Computed values

crystal, space group, functional, remark, ω_max(Γ) [cm^-1]
C1 Ge1 Pb2, "P3m1, #156", MACE-MPA-0 (machine-learned potential), without LO-TO splitting, 437